First-principles data

BaCaMo2O8 [I-4] was studied in PET-OMAD-S (machine-learned potential), where its K_0 equals 68 GPa.
LiCuHPS4 [P1] was studied in DFT (r2SCAN), where its K_0 equals 32 GPa.
Within MACE-MPA-0 (machine-learned potential), MgZrRhZn [F-43m] is found to have a K_0 of 104 GPa.
Within PET-MAD-S 1.6 (machine-learned potential), ScRhAs [Pnma] is found to have a K_0 of 125 GPa.
Within hybrid DFT (HSE06), Rh3In3Ga [R-3m] is found to have a K_0 of 148 GPa.
BeAg2SiSe4 [I-4] was studied in DFT (PBEsol), where its K_0 equals 66 GPa.
Within DFT (PBEsol), Sc3RhIn3Sn2 [P-62m] is found to have a K_0 of 85 GPa.
Within PET-OMat-S (machine-learned potential), Sr2Zn2In3Ga3 [C2] is found to have a K_0 of 37 GPa.
SrZnGe [P-6m2] was studied in DFT (PBEsol), where its K_0 equals 51 GPa.
Pd4Au3Al [I4/mmm] was studied in PET-OMat-S (machine-learned potential), where its K_0 equals 150 GPa.
Within PET-OMat-S (machine-learned potential), Mn2MoWPt2Ni2 [Fmmm] is found to have a K_0 of 189 GPa.
Within DFT (PBEsol), W2RuNi [I4/mmm] is found to have a K_0 of 310 GPa.
CdSbO3 [R3] was studied in DFT (PBEsol), where its K_0 equals 118 GPa.
Hg3ZnSe4 [I-42m] was studied in Stillinger-Weber (force field), where its K_0 equals 55 GPa.
Au7Ag2 [P-31m] was studied in SevenNet-l3i5 (machine-learned potential), where its K_0 equals 124 GPa.
TiFe2Al5 [I4/mmm] was studied in MACE-MPA-0 (machine-learned potential) (remark: doubtful: it relaxed to a cell whose proportions differ from the given one's by over 8%), where its K_0 equals 131 GPa.
Within DFT (PBEsol), EuCuGa2 [Cmcm] is found to have a K_0 of 65 GPa.
Within hybrid DFT (HSE06), PdPt5AlIn [Immm] is found to have a K_0 of 222 GPa.
Si3Ge2C [Cmc2_1] was studied in DFT (PBEsol), where its K_0 equals 113 GPa.
Ta2NbWC3 [R3m] was studied in PET-MAD-S 1.6 (machine-learned potential), where its K_0 equals 263 GPa.
PtSeO3 [P21/m] was studied in rev-vdW-DF2, where its K_0 equals 31 GPa.
CaMg5As4 [P-3m1] was studied in DFT (PBEsol), where its K_0 equals 55 GPa.
Ba2Zn2Se3S [Pm] was studied in MACE-MPA-0 (machine-learned potential), where its K_0 equals 21 GPa.
Within rev-vdW-DF2, Ga2TeSe [P2/m] is found to have a K_0 of 27 GPa.